Calculated properties

We ran r2SCAN+U on GeVO2 (No. 12) and found that its computed band gap is 0.00 eV.